Computed values

Within PBEsol, Nb2AuC (space group R-3m) (+1.5% (10-10) biaxial strain, out-of-plane dimension fixed) is found to have a lowest zone-center optical phonon frequency (negative if imaginary) of 70.51 cm^-1.

Within r²SCAN, TiNb2Mo3 (space group Cmmm) is found to have a lowest zone-center optical phonon frequency (negative if imaginary) of 131.6 cm^-1.

LuInSe2 (space group R3m) (-0.5% biaxial strain in the (0001) plane) was studied in PET-MAD-S 1.6 (machine-learned potential), where its lowest zone-center optical phonon frequency (negative if imaginary) equals 42.07 cm^-1.

ZnSiO3 (space group R3c) was studied in HSE06, where its lowest zone-center optical phonon frequency (negative if imaginary) equals 109.5 cm^-1.

Within rVV10, Zr2TiS5Se (space group Cm) is found to have a lowest zone-center optical phonon frequency (negative if imaginary) of -28.10 cm^-1.

Sn2GeSi2 (space group R-3m) (+1.6% (0001) biaxial strain, out-of-plane dimension fixed) was studied in PBEsol, where its lowest zone-center optical phonon frequency (negative if imaginary) equals 30.78 cm^-1.

Within r²SCAN, SrMn2Sb2 (space group P-3m1) (remark: not the ground state; doubtful: it relaxed to a cell whose proportions differ from the given one's by over 8%) is found to have a lowest zone-center optical phonon frequency (negative if imaginary) of 62.11 cm^-1.

MgAgInSe3 (space group Cm) was studied in MACE-MPA-0 (machine-learned potential), where its lowest zone-center optical phonon frequency (negative if imaginary) equals 33.37 cm^-1.

Within PBEsol, Cu2GeS2Se (space group Imm2) (+1% (001) biaxial strain) is found to have a lowest zone-center optical phonon frequency (negative if imaginary) of 67.15 cm^-1.

Within r²SCAN, LiScAlBiO6 (space group R3) (ε_[1-100] = -3%, uniaxial) is found to have a lowest zone-center optical phonon frequency (negative if imaginary) of 172.8 cm^-1, a mean electronic dielectric constant ε∞ of 4.573 and a static refractive index n(0) averaged over directions of 2.139.

herzenbergite (SnS) was studied in LDA (remark: doubtful: it relaxed to a cell whose proportions differ from the given one's by over 8%), where its lowest zone-center optical phonon frequency (negative if imaginary) equals 38.41 cm^-1.

Mg2Cd3Se3Te2 (space group R3m) (ε_[0001] = -1.2%, uniaxial) was studied in r²SCAN, where its lowest zone-center optical phonon frequency (negative if imaginary) equals 22.65 cm^-1.

Within PET-MAD-S 1.6 (machine-learned potential), SrPt3Al2 (space group P6/mmm) is found to have a lowest zone-center optical phonon frequency (negative if imaginary) of 67.59 cm^-1.

Within r²SCAN, Y2SiMoO8 (space group I-4) (+1.2% biaxial strain in the (001) plane) is found to have a lowest zone-center optical phonon frequency (negative if imaginary) of 101.6 cm^-1, a mean electronic dielectric constant ε∞ of 4.297, a static refractive index n(0) averaged over directions of 2.073 and a refractive index difference ne − no of -0.089.

Ra2YAsO6 (space group Fm-3m) was studied in PET-MAD-S 1.6 (machine-learned potential), where its lowest zone-center optical phonon frequency (negative if imaginary) equals 106.5 cm^-1.

Within LDA, SnGeSeTe (space group Pmn21) is found to have a lowest zone-center optical phonon frequency (negative if imaginary) of 19.72 cm^-1.

Within PBEsol, Hf5Te (space group C2/m) is found to have a lowest zone-center optical phonon frequency (negative if imaginary) of 62.71 cm^-1.

Mg2NiZn3 (space group R-3m) was studied in r²SCAN, where its lowest zone-center optical phonon frequency (negative if imaginary) equals 95.88 cm^-1.

LuScN2 (space group P3m1) was studied in PET-OMat-S (machine-learned potential), where its lowest zone-center optical phonon frequency (negative if imaginary) equals 62.33 cm^-1.

MoSeTe (space group R3m) was studied in vdW-DF-cx, where its lowest zone-center optical phonon frequency (negative if imaginary) equals 137.6 cm^-1.

InGaAlN3 (space group Cm) was studied in PBEsol, where its lowest zone-center optical phonon frequency (negative if imaginary) equals 135.0 cm^-1.

Within PBEsol, Ag2AlBO4 (space group I-4) is found to have a lowest zone-center optical phonon frequency (negative if imaginary) of 73.01 cm^-1.

Ti2Se3 (space group R-3c) (-0.5% (0001) biaxial strain) was studied in r²SCAN, where its lowest zone-center optical phonon frequency (negative if imaginary) equals 85.99 cm^-1.

Within PET-OMAD-S (machine-learned potential), SrMgCu2Si2 (space group P-3m1) is found to have a lowest zone-center optical phonon frequency (negative if imaginary) of 100.4 cm^-1.

SrGe2S3 (space group P-3m1) was studied in r²SCAN, where its lowest zone-center optical phonon frequency (negative if imaginary) equals -102.7 cm^-1.

As measured, unstrained AlAs (zincblende, F-43m) has a thermal conductivity of 0.91 W/(cm K) (300 K). zinc blende AlAs (space group F-43m) (-0.75% (110) biaxial strain) was studied in r²SCAN, where its lowest zone-center optical phonon frequency (negative if imaginary) equals 360.5 cm^-1, its lattice thermal conductivity (κxx + κyy + κzz)/3 at 300 K equals 102.4 W/mK and its direction-averaged lattice contribution to the thermal conductivity at 300 K with every element isotopically pure equals 102.4 W/mK.

Within SevenNet-l3i5 (machine-learned potential), δ-Ga2O3 is found to have a lowest zone-center optical phonon frequency (negative if imaginary) of 132.0 cm^-1.

Within r²SCAN, NbP (space group Pnma) (at the lattice parameters of WP) is found to have a lowest zone-center optical phonon frequency (negative if imaginary) of 144.1 cm^-1.

Ba2N2I (space group C2/c) was studied in PBEsol, where its lowest zone-center optical phonon frequency (negative if imaginary) equals 57.29 cm^-1.

Within PBEsol, PbSi5C2 (space group Amm2) is found to have a lowest zone-center optical phonon frequency (negative if imaginary) of 68.81 cm^-1.

Au4AgIn (space group C2/m) was studied in PBEsol, where its lowest zone-center optical phonon frequency (negative if imaginary) equals 52.93 cm^-1.

Within PBEsol, SrCaPb2O6 (space group Pmc21) (at the lattice parameters of SrCaTi2O6) is found to have a lowest zone-center optical phonon frequency (negative if imaginary) of 39.46 cm^-1, a mean electronic dielectric constant ε∞ of 5.126 and a static refractive index n(0) averaged over directions of 2.264.